amorphous HfO2 with 6.7 OH/nm², reaction O-H* + HfCpCl3 → O-Hf(C5H5)Cl2* + HCl (HfCpCl3 = trichloro(cyclopentadienyl)hafnium) at a full inhibitor layer of butanethiol (bound by BuSH + OH* → C4H9S* + H2O; 3.3 per nm²), 1.19 nm² cell; optB88-vdW//r2SCAN+rVV10 (remark: not checked against measurements; one patch of a glass that a learned potential made); reaction energy from the separated reactants to the separated products -0.41 eV